{"formula": "Sr+Ta co-substituted Hf0.5Zr0.5O2 with the tetragonal P42/nmc structure (cation-site fractions: 6.25% Sr, 12.5% Ta)", "case": "relaxed lattice parameters and positions (zero stress), one Hf13Zr13Ta4Sr2O64 SQS, no configurational averaging", "xc": "r2SCAN+rVV10", "remark": "not checked against measurements; the tetragonal cell is distorted, and is tetragonal only on average", "one third of the trace of the optical dielectric tensor": 4.98}
{"formula": "tetragonal SrTiO3", "sg": "I4/mcm", "case": "Al on Ti's site, net spin 2 μB at charge +1 and 1 μB at charge 0", "xc": "DD-r2SCAN", "remark": "one charge is never the lowest (negative U); depends on the cell's size; may include a distortion of the host itself; such values missed their lab check", "vertical emission energy for radiative capture of an electron by the defect in charge state +1 [eV]": 1.96, "optical ionization energy (vertical) for hole detrapping from charge +1 [eV]": 1.79}
{"formula": "GaAl3P4", "sg": "P-43m", "case": "O on P's site, an ordered alloy", "xc": "DD-RSH-CAM", "remark": "a charge may not be stable; this method missed its lab check", "(0/+1) defect level above the top of the valence band [eV]": 1.72, "(0/+1) defect level below the bottom of the conduction band [eV]": 0.74, "(-1/0) defect level above the top of the valence band [eV]": 1.87, "(-1/0) defect level below the bottom of the conduction band [eV]": 0.59}
{"formula": "gas-phase addition Mo((CH3)3CN)2Cl2 + Si2H6 → Mo(SiH3NC(CH3)3)((CH3)3CN)(SiH3)Cl2", "xc": "PW6B95-D3(BJ)//ωB97X-D3(BJ)", "remark": "not checked against measurements", "enthalpy barrier at 298 K with respect to the free reactants on the singlet potential energy surface [kJ mol⁻¹]": 89.8}
{"formula": "hydroxyl-terminated beta-Ga2O3 (010) surface carrying 5.8 OH/nm² at terminal sites and 5.8 OH/nm² at bridging sites", "case": "N atom (in C9H17N2Zr; bonded to 2 C and Zr, and to Ga of the surface) of the adsorbed product of the step O-H* + ZrCp(NMe2)3 → O-Zr(C5H5)(NMe2)2* + HNMe2, areal coverage of 0.73 per square nanometer", "xc": "r2SCAN ΔSCF on r2SCAN+rVV10 geometries", "remark": "its lab check passed, but had no case like this; the product may have lower forms", "N 1s binding energy (referenced to the vacuum level of the adsorbate-free surface, calibrated to one measured line) [eV]": 402.86}
{"formula": "hydrogen-terminated silicon (110) surface (one H per topmost atom) after uptake of 3.2 HF per square nanometer", "case": "recoil ejection of H from the surface, single trajectory, H bonded to 1 surface Si atom and 0.03 Å lower than the highest atom, given 4.369 eV of kinetic energy along the outward normal, 1.25 nm² supercell, T = 0 K", "xc": "r2SCAN molecular dynamics", "out-of-plane kinetic energy of the hydrogen atom at 1.92 fs [eV]": 3.53, "out-of-plane kinetic energy of the hydrogen atom at 4.2 fs [eV]": 2.06, "out-of-plane kinetic energy of the hydrogen atom at 7.23 fs [eV]": 0.95, "out-of-plane kinetic energy of the hydrogen atom at 11.25 fs [eV]": 0.48, "out-of-plane kinetic energy of the hydrogen atom at 18.03 fs [eV]": 0.24}
{"formula": "H_i in a-InGaSnZnO (In:Ga:Sn:Zn = 2:1:1:2)", "case": "structure 2, 145 atoms per cell, EF = EC, μ = ½E(H2)", "xc": "HSE06", "remark": "a learned potential made the glass; not checked against measurements", "defect formation energy at the lowest-energy site, q = +1 [eV]": -1.10, "defect formation energy at the lowest-energy site (q = -1, only the hydride counted for q = -1) [eV]": 1.40}
{"formula": "Zn_Hf point defect close to the interface of amorphous HfO2 on amorphous In3GaZn2O8", "case": "5.4 Å from interface 1 in a-HfO2, coordinated by 6 O", "xc": "HSE06", "remark": "one site in one model; a metastable level; this method missed its lab check; includes rebonding", "ε_vert(-1→-2) − E_VBM(a-In3GaZn2O8) [eV]": 2.79, "Franck-Condon shift in the final state of the -1 → -2 charge transition [eV]": 1.95, "ΔQ between the relaxed geometries of charge states -1 and -2 [amu^½ Å]": 16.7}
{"formula": "4H-SiC", "case": "complex of substitutional Cl on the C site and substitutional vanadium on the Si site, 4H polytype, charge +1, spin 3/2, on the quasi-cubic site of C and the quasi-cubic site of Si, about Cs symmetry, nucleus: Si with 4 C at 1.85 to 1.93 Å, 2.69 Å from the atom with the most spin", "xc": "DD-PBE0 on HSE06 geometries", "Voronoi spin population of the atom [electrons]": 0.019}
{"formula": "a-InZnO (In:Zn = 1:2)", "case": "O atom (bonded to 1 In and 3 Zn; 3.04 Å from the defect) at interstitial H (charge +1; as a hydroxyl; nearest metals Zn at 2.3 Å, Zn at 2.5 Å, Zn at 2.5 Å, In at 2.6 Å and Zn at 2.7 Å)", "xc": "r2SCAN", "remark": "not checked against measurements; a learned potential made the glass; without the cell's charged background, about 0.2 eV higher per unit of positive charge; with the core hole its sign may differ", "initial-state O 1s core-level shift (CLS) from the mean O binding energy in the defect-free film [eV]": -0.07, "O 1s binding energy shift without final-state effects, relative to the same atom in the absence of the defect [eV]": -0.07}
{"formula": "alpha-quartz SiO2", "sg": "P3221", "case": "substitutional Hg on the Si site, charge -1, spin 1/2, about C2 symmetry, nucleus: O with 2 Si at 1.62 to 1.63 Å, 4.41 Å from the atom with the most spin, mean of 2 alike", "xc": "HSE06", "¹⁷O principal hyperfine coupling constant (smallest in magnitude) [MHz]": 1.89, "intermediate-magnitude principal value of the ¹⁷O hyperfine tensor [MHz]": 1.93, "largest-magnitude principal value of the ¹⁷O hyperfine tensor [MHz]": -5.60, "core spin-polarisation contribution to A_iso(¹⁷O) [MHz]": 2.02}
{"formula": "zinc-blende AlAs", "sg": "F-43m", "case": "Ta on Al's site, charge +2, no free-carrier scattering, 1e20 defects/cm³, 300 K, relaxation-time approximation", "xc": "r2SCAN + T-matrix and Boltzmann transport", "remark": "this method missed its lab check on dopants that give free carriers; the defect's scattering is probably a little low", "vibrational frequency below which modes carry 50% of the phonon heat flux [THz]": 1.6, "MFP below which phonons contribute 50% of the lattice thermal conductivity [nm]": 81}
{"formula": "a-GaZnO (Ga:Zn = 2:1)", "case": "Ga atom (bonded to 4 O; 2.67 Å from the defect) at interstitial H (charge -1; as a hydroxyl; nearest metals Zn at 2.2 Å, Zn at 2.5 Å, Ga at 2.5 Å, Ga at 2.7 Å and Ga at 2.7 Å)", "xc": "HSE06 on r2SCAN geometries", "remark": "such values missed their lab check; a learned potential made the glass; the structure isn't a minimum in HSE06; metals trap two of the electrons; includes a lasting rearrangement of the glass", "C_Q(⁷¹Ga) [MHz]": 20.7}
{"formula": "amorphous Ga-Zn oxide (Ga:Zn = 1:5)", "case": "O atom (bonded to 4 Zn; 3.65 Å from the defect) at interstitial H (charge +1; as a hydroxyl; nearest metals Zn at 2.5 Å, Zn at 2.6 Å, Zn at 2.6 Å, Zn at 2.7 Å and Zn at 2.7 Å)", "xc": "r2SCAN", "remark": "not checked against measurements; a learned potential made the glass; includes a lasting rearrangement of the glass; without the cell's charged background, about 0.2 eV higher per unit of positive charge; with the core hole its sign may differ", "initial-state O 1s core-level shift (CLS) from the mean O binding energy in the defect-free film [eV]": -0.10, "O 1s binding energy shift without final-state effects, relative to the same atom in the absence of the defect [eV]": 0.00}
{"formula": "bare Ir(111)", "case": "band of the antisymmetric N-C stretch of CH3 bonded to N (mixed with the rock of CH3 bonded to N; the higher in wavenumber of 2 such; one mode per cell) at the reacting site before the step SiMe3* → SiMe2* + Me* (earlier: SiMe3(NMe2) dissociates at its bond to NMe2), 1.0 nm² cell", "xc": "r2SCAN+rVV10", "remark": "not checked against measurements", "surface-normal component of the infrared intensity per cell [km/mol]": 0.0}
{"formula": "Ni2Al3", "sg": "P-3m1", "case": "Rh diffusion by exchange with a vacancy, substituting for Ni, as a complex with a vacant Ni site", "xc": "r2SCAN", "net Bader charge of the Rh atom in the transition state [e]": -2.26, "μ(Rh) at the transition state [Bohr magnetons]": 0, "saddle-point relaxation volume [Å³]": 7.4, "d_min(Rh-Al) at the TS [Å]": 2.28}
{"formula": "diamond-cubic Si (Fd-3m) with 3.12% of its atoms replaced by Zn (1.5×10²¹ cm⁻³)", "case": "periodic dopants in charge state q = 0, undoped lattice parameters from r2SCAN, w/o SOC", "xc": "r2SCAN", "remark": "the same calculation in HSE06 missed its lab check", "m_opt (pristine host, rigid-band model, equal hole density) [m₀]": 0.433, "unscreened plasmon energy of the undoped host at matched hole density in the rigid-band approximation (RBA) [eV]": 3.14}
{"formula": "TiSi2", "sg": "Cmcm", "case": "Al diffusion by exchange with a vacancy, substituting for Si, with an Si vacancy partner, cell setting a < c < b", "xc": "optB86b-vdW on r2SCAN geometries", "remark": "the same calculation in r2SCAN missed its lab check", "Ea for diffusion at constant cv [eV]": 0.68}
{"formula": "reaction Si2H6* → 2 SiH3* on Ni-terminated δ-Ni2Si(100) (axes b < a < c) precovered with 2.9 PF3 per nm²", "case": "surface cell area 1.05 nm²", "xc": "optB88-vdW//rev-vdW-DF2", "remark": "the same calculation in rev-vdW-DF2 missed its lab check on clean surfaces' barriers; the barrier may be too high, as the path starts above the reactants' lowest state; the saddle has no imaginary mode on a rigid slab; the layer rearranges into a higher form than its reference, and a lower one may exist; the barrier may be too low, as DFT didn't follow the whole path; an earlier saddle may be higher", "ETS relative to the gas-phase reactant [eV]": -1.67}
{"formula": "Te on Si's site near the interface of pseudomorphic Si0.75Ge0.25 on Si(001)", "case": "2.0 Å into the Si from interface 1, at a site bonded to 4 Si", "xc": "HSE06", "remark": "one site in one model; this method missed its lab check", "E(+2/+1) − EV, with EV of Si0.75Ge0.25 [eV]": 0.48, "EC − Et (+2/+1, Si0.75Ge0.25) [eV]": 0.43, "thermodynamic charge-state transition energy (+2/+1) from the top of the silicon valence band [eV]": 0.74, "thermodynamic transition level (+2/+1), energy below the conduction band minimum of Si [eV]": 0.38, "E(+1/0) − EV, with EV of Si0.75Ge0.25 [eV]": 0.73, "EC − Et (+1/0, Si0.75Ge0.25) [eV]": 0.18}
{"formula": "O-Hf2 dangling bond near the amorphous-HfO2/monolayer-MoS2 heterointerface", "case": "1.4 Å into the amorphous HfO2 from interface 2, total charge 0, reaction: O-H + H′2 → O-H′ + HH′", "xc": "RPBE", "remark": "one path at one site in one model; not checked against measurements", "forward activation energy [eV]": 1.22, "back-reaction barrier, Eb,rev [eV]": 1.27, "reaction energy, ΔE [eV]": -0.05}
{"formula": "one Cs atom on a substrate-free GaS single layer with an isolated S vacancy in the uppermost S plane", "xc": "rev-vdW-DF2 on r2SCAN+rVV10 geometries", "remark": "the same calculation in r2SCAN+rVV10 missed its lab check", "E_sheet + E_free atom − E_sheet+atom at the most stable site [eV]": 2.28, "ΔETS for atom permeation, referenced to the gas-phase atom [eV]": 2.43, "energy at the most stable site relative to an adatom on the pristine sheet [eV]": -0.93, "energy difference between the penetration transition state and an adatom on the pristine sheet, positive if the transition state is higher [eV]": 3.78}
{"formula": "substitutional C on an O site with added H near the amorphous HfO2/amorphous InGaZnO4 interface", "case": "3.1 Å into the a-InGaZnO4 from interface 1", "xc": "r2SCAN", "remark": "one site in one model; a metastable level in HSE06; the glass itself may hold the carrier; the passivant doesn't stay bonded at the defect; includes a wider rearrangement of the stack; its depth differs with its charge; the same calculation in HSE06 missed its lab check", "ε(0/-1) − E_VBM, a-InGaZnO4 [eV]": 1.45}
{"formula": "bixbyite In2O3", "case": "complex of substitutional Hf on the In site and a native O interstitial, charge 0, spin 1/2, on the In site with 6 O at a mean 2.19 Å, about C1 symmetry, nucleus: In with 6 O at 2.10 to 2.23 Å, 2.1 Å from the atom with the most spin", "xc": "PBEsol on HSE06 geometries", "remark": "this charge is never the stable one; the isotropic part lacks core polarization", "¹¹⁵In isotropic hyperfine constant [MHz]": -49.9, "axial component of the ¹¹⁵In hyperfine tensor, (A∥ − a_iso)/2 [MHz]": -0.79}